First-principles data

glassy InGaZnO<sub>4</sub>, O atom (bonded to 2 Ga and 1 Zn; 2.82 Å from the defect) at interstitial H (charge -1; as a hydroxyl; nearest metals In at 2.4 Å, Zn at 2.5 Å, Ga at 2.6 Å, Zn at 2.9 Å and In at 3.0 Å) / LAK on r2SCAN geometries (remark: such values missed their lab check; a learned potential made the glass; the structure isn't a minimum in HSE06; it may ionize in a larger cell; metals trap two of the electrons, and in HSE06 such forms are almost never as stable as charge +1) / quadrupole coupling C_Q of ¹⁷O: 5.55 MHz
amorphous mixed oxide of indium, gallium and zinc in the atomic proportions 1:3:2, O atom (bonded to 2 Ga and 1 Zn at 1.85 to 1.98 Å), defect-free, quenched sample 3 / LAK on r2SCAN geometries (remark: such values missed their lab check; a learned potential made the glass) / quadrupole coupling C_Q of ¹⁷O: 4.66 MHz
amorphous Ga-Zn mixed oxide with a molar Ga-to-Zn ratio of 1:5, O atom (bonded to 4 Zn; 2.65 Å from the defect) at interstitial H (charge +1; as a hydroxyl; nearest metals Zn at 2.4 Å, Zn at 2.6 Å, Zn at 2.6 Å, Zn at 3.0 Å and Ga at 3.0 Å) / LAK on r2SCAN geometries (remark: such values missed their lab check; a learned potential made the glass) / quadrupole coupling C_Q of ¹⁷O: 2.84 MHz
amorphous mixed oxide of indium, gallium and zinc in the atomic proportions 10:1:1, O atom (bonded to 4 In; 3.16 Å from the defect) at an O vacancy holding two H (charge +2; as one H on metal and a hydroxyl; the missing O was bonded to 3 In and 1 Zn; nearest metals In at 1.9 Å, In at 2.3 Å, Zn at 2.6 Å, In at 2.8 Å and In at 3.4 Å) / HSE06 on r2SCAN geometries (remark: such values missed their lab check; a learned potential made the glass) / quadrupole coupling C_Q of ¹⁷O: -1.33 MHz
amorphous mixed oxide of indium, gallium and zinc in the atomic proportions 1:1:2, O atom (bonded to 1 In, 1 Ga and 2 Zn at 1.87 to 2.25 Å), defect-free, quenched sample 6 / DFT-r2SCAN (remark: such values missed their lab check; a learned potential made the glass) / quadrupole coupling C_Q of ¹⁷O: -2.82 MHz / field-gradient asymmetry η: 0.17
amorphous In-Ga mixed oxide with a molar In-to-Ga ratio of 1:1, O atom (bonded to 4 In; to 3 In without the defect; 2.75 Å from the defect) at interstitial H (charge +1; as a hydroxyl; nearest metals In at 2.7 Å, Ga at 2.7 Å, In at 2.7 Å, Ga at 2.8 Å and In at 2.9 Å) / HSE06 on r2SCAN geometries (remark: such values missed their lab check; a learned potential made the glass; includes a lasting rearrangement of the glass) / quadrupole coupling C_Q of ¹⁷O: 0.91 MHz
amorphous mixed oxide of indium, gallium and zinc in the atomic proportions 3:1:1, O atom (bonded to 2 In and 1 Ga; 3.35 Å from the defect) at an O vacancy (charge +2; the missing O was bonded to 3 In; nearest metals In at 2.1 Å, In at 2.2 Å, In at 2.3 Å, In at 3.2 Å and In at 3.3 Å) / DFT-r2SCAN (remark: such values missed their lab check; a learned potential made the glass; the sign means little, as η is near 1) / quadrupole coupling C_Q of ¹⁷O: 2.48 MHz / field-gradient asymmetry η: 0.96
amorphous In-Ga mixed oxide with a molar In-to-Ga ratio of 2:1, O atom (bonded to 1 In and 2 Ga; 2.69 Å from the defect) at interstitial H (charge -1; as a hydroxyl; nearest metals Ga at 2.4 Å, In at 2.5 Å, Ga at 2.6 Å, In at 2.6 Å and In at 2.7 Å) / DFT-r2SCAN (remark: such values missed their lab check; a learned potential made the glass; metals trap two of the electrons, and in HSE06 such forms are almost never as stable as charge +1) / quadrupole coupling C_Q of ¹⁷O: 4.75 MHz / field-gradient asymmetry η: 0.37